Calculated properties

## KBaSnNbO6 (F-43m), temperature: 300
Boltzmann equation in PET-MAD, on a structure that the potential relaxed and DFT didn't results
relative coherence contribution to the lattice thermal conductivity at 300 K (BTE, machine-learned potential): 4.00 %
MLIP-BTE ratio of four-phonon to total scattering for heat-conducting modes at T = 300 K: 6.0 %
mean free path above which phonons carry half of the heat at 300 K (Boltzmann transport, machine-learned potential): 14.6 nm
a-axis lattice thermal conductivity at 300 K (BTE, machine-learned potential): 10.09 W m-1 K-1
phononic thermal conductivity κ_ph parallel to the crystallographic b axis at 300 K from the BTE with a machine learning potential (MLP): 10.09 W m-1 K-1
lattice thermal conductivity along the c axis at 300 K (BTE, MLIP): 10.09 W m-1 K-1

## Be4TeO7 (F-43m, No. 216), temperature: 300
Boltzmann equation in PET-MAD, on a structure that the potential relaxed and DFT didn't results
relative coherence contribution to the lattice thermal conductivity at 300 K (BTE, machine-learned potential): 1.00 %
MLIP-BTE ratio of four-phonon to total scattering for heat-conducting modes at T = 300 K: 3.0 %
mean free path above which phonons carry half of the heat at 300 K (Boltzmann transport, machine-learned potential): 135.3 nm
a-axis lattice thermal conductivity at 300 K (BTE, machine-learned potential): 66.88 W m-1 K-1
phononic thermal conductivity κ_ph parallel to the crystallographic b axis at 300 K from the BTE with a machine learning potential (MLP): 66.88 W m-1 K-1
lattice thermal conductivity along the c axis at 300 K (BTE, MLIP): 66.88 W m-1 K-1

## Sr2ZnAs2 (Pnma, No. 62), temperature: 300
Boltzmann equation in PET-MAD, on a structure that the potential relaxed and DFT didn't results
relative coherence contribution to the lattice thermal conductivity at 300 K (BTE, machine-learned potential): 11.01 %
MLIP-BTE ratio of four-phonon to total scattering for heat-conducting modes at T = 300 K: 9.4 %
mean free path above which phonons carry half of the heat at 300 K (Boltzmann transport, machine-learned potential): 15.9 nm
a-axis lattice thermal conductivity at 300 K (BTE, machine-learned potential): 1.70 W m-1 K-1
phononic thermal conductivity κ_ph parallel to the crystallographic b axis at 300 K from the BTE with a machine learning potential (MLP): 1.53 W m-1 K-1
lattice thermal conductivity along the c axis at 300 K (BTE, MLIP): 1.49 W m-1 K-1

## Ir2GeP4S (C2/m, No. 12), temperature: 300
Boltzmann equation in PET-MAD, on a structure that the potential relaxed and DFT didn't results
relative coherence contribution to the lattice thermal conductivity at 300 K (BTE, machine-learned potential): 0.81 %
MLIP-BTE ratio of four-phonon to total scattering for heat-conducting modes at T = 300 K: 2.4 %
mean free path above which phonons carry half of the heat at 300 K (Boltzmann transport, machine-learned potential): 230.9 nm
a-axis lattice thermal conductivity at 300 K (BTE, machine-learned potential): 21.97 W m-1 K-1
phononic thermal conductivity κ_ph parallel to the crystallographic b axis at 300 K from the BTE with a machine learning potential (MLP): 19.77 W m-1 K-1
lattice thermal conductivity along the c axis at 300 K (BTE, MLIP): 18.55 W m-1 K-1

## lithium iron dioxide (R-3m, No. 166), temperature: 300
Boltzmann equation in PET-OMat, on a structure that the potential relaxed and DFT didn't results
relative coherence contribution to the lattice thermal conductivity at 300 K (BTE, machine-learned potential): 6.05 %
MLIP-BTE ratio of four-phonon to total scattering for heat-conducting modes at T = 300 K: 16.1 %
mean free path above which phonons carry half of the heat at 300 K (Boltzmann transport, machine-learned potential): 10.3 nm
a-axis lattice thermal conductivity at 300 K (BTE, machine-learned potential): 8.09 W m-1 K-1
phononic thermal conductivity κ_ph parallel to the crystallographic b axis at 300 K from the BTE with a machine learning potential (MLP): 8.09 W m-1 K-1
lattice thermal conductivity along the c axis at 300 K (BTE, MLIP): 3.60 W m-1 K-1

## BiCuO2 (P2_1/m, No. 11), temperature: 300
Boltzmann equation in PET-MAD, on a structure that the potential relaxed and DFT didn't results
relative coherence contribution to the lattice thermal conductivity at 300 K (BTE, machine-learned potential): 4.16 %
MLIP-BTE ratio of four-phonon to total scattering for heat-conducting modes at T = 300 K: 8.1 %
mean free path above which phonons carry half of the heat at 300 K (Boltzmann transport, machine-learned potential): 37.5 nm
a-axis lattice thermal conductivity at 300 K (BTE, machine-learned potential): 4.74 W m-1 K-1
phononic thermal conductivity κ_ph parallel to the crystallographic b axis at 300 K from the BTE with a machine learning potential (MLP): 6.04 W m-1 K-1
lattice thermal conductivity along the c axis at 300 K (BTE, MLIP): 3.46 W m-1 K-1

## NaGaGeSi2As2 (R3m), temperature: 300
Boltzmann equation in PET-MAD, on a structure that the potential relaxed and DFT didn't results
relative coherence contribution to the lattice thermal conductivity at 300 K (BTE, machine-learned potential): 1.46 %
MLIP-BTE ratio of four-phonon to total scattering for heat-conducting modes at T = 300 K: 12.7 %
mean free path above which phonons carry half of the heat at 300 K (Boltzmann transport, machine-learned potential): 31.5 nm
a-axis lattice thermal conductivity at 300 K (BTE, machine-learned potential): 10.87 W m-1 K-1
phononic thermal conductivity κ_ph parallel to the crystallographic b axis at 300 K from the BTE with a machine learning potential (MLP): 10.87 W m-1 K-1
lattice thermal conductivity along the c axis at 300 K (BTE, MLIP): 1.66 W m-1 K-1

## V2O5 (C2/m), temperature: 300
Boltzmann equation in PET-MAD, on a structure that the potential relaxed and DFT didn't results
relative coherence contribution to the lattice thermal conductivity at 300 K (BTE, machine-learned potential): 7.62 %
MLIP-BTE ratio of four-phonon to total scattering for heat-conducting modes at T = 300 K: 16.2 %
mean free path above which phonons carry half of the heat at 300 K (Boltzmann transport, machine-learned potential): 13.3 nm
a-axis lattice thermal conductivity at 300 K (BTE, machine-learned potential): 4.48 W m-1 K-1
phononic thermal conductivity κ_ph parallel to the crystallographic b axis at 300 K from the BTE with a machine learning potential (MLP): 7.51 W m-1 K-1
lattice thermal conductivity along the c axis at 300 K (BTE, MLIP): 1.98 W m-1 K-1
observed: V2O5 (Pmmn): thermal conductivity = 4.4 W/(m K) (298 K)

## LiCu2VS4 (P222, No. 16), temperature: 300
Boltzmann equation in PET-MAD, on a structure that the potential relaxed and DFT didn't results
relative coherence contribution to the lattice thermal conductivity at 300 K (BTE, machine-learned potential): 2.57 %
MLIP-BTE ratio of four-phonon to total scattering for heat-conducting modes at T = 300 K: 15.1 %
mean free path above which phonons carry half of the heat at 300 K (Boltzmann transport, machine-learned potential): 32.4 nm
a-axis lattice thermal conductivity at 300 K (BTE, machine-learned potential): 5.94 W m-1 K-1
phononic thermal conductivity κ_ph parallel to the crystallographic b axis at 300 K from the BTE with a machine learning potential (MLP): 1.53 W m-1 K-1
lattice thermal conductivity along the c axis at 300 K (BTE, MLIP): 7.83 W m-1 K-1

## Cu2SeO4 (P2_13, No. 198), temperature: 300
Boltzmann equation in PET-MAD, on a structure that the potential relaxed and DFT didn't results
relative coherence contribution to the lattice thermal conductivity at 300 K (BTE, machine-learned potential): 50.00 %
MLIP-BTE ratio of four-phonon to total scattering for heat-conducting modes at T = 300 K: 20.0 %
mean free path above which phonons carry half of the heat at 300 K (Boltzmann transport, machine-learned potential): 10.5 nm
a-axis lattice thermal conductivity at 300 K (BTE, machine-learned potential): 0.86 W m-1 K-1
phononic thermal conductivity κ_ph parallel to the crystallographic b axis at 300 K from the BTE with a machine learning potential (MLP): 0.86 W m-1 K-1
lattice thermal conductivity along the c axis at 300 K (BTE, MLIP): 0.86 W m-1 K-1

## YScO2HF (R3m, No. 160), temperature: 300
Boltzmann equation in PET-MAD, on a structure that the potential relaxed and DFT didn't results
relative coherence contribution to the lattice thermal conductivity at 300 K (BTE, machine-learned potential): 12.45 %
MLIP-BTE ratio of four-phonon to total scattering for heat-conducting modes at T = 300 K: 10.1 %
mean free path above which phonons carry half of the heat at 300 K (Boltzmann transport, machine-learned potential): 14.1 nm
a-axis lattice thermal conductivity at 300 K (BTE, machine-learned potential): 3.76 W m-1 K-1
phononic thermal conductivity κ_ph parallel to the crystallographic b axis at 300 K from the BTE with a machine learning potential (MLP): 3.76 W m-1 K-1
lattice thermal conductivity along the c axis at 300 K (BTE, MLIP): 5.04 W m-1 K-1

## Ba5Ge2W2O15 (P-3m1, No. 164), temperature: 300
Boltzmann equation in PET-MAD, on a structure that the potential relaxed and DFT didn't results
relative coherence contribution to the lattice thermal conductivity at 300 K (BTE, machine-learned potential): 28.06 %
MLIP-BTE ratio of four-phonon to total scattering for heat-conducting modes at T = 300 K: 5.9 %
mean free path above which phonons carry half of the heat at 300 K (Boltzmann transport, machine-learned potential): 15.2 nm
a-axis lattice thermal conductivity at 300 K (BTE, machine-learned potential): 2.39 W m-1 K-1
phononic thermal conductivity κ_ph parallel to the crystallographic b axis at 300 K from the BTE with a machine learning potential (MLP): 2.39 W m-1 K-1
lattice thermal conductivity along the c axis at 300 K (BTE, MLIP): 1.44 W m-1 K-1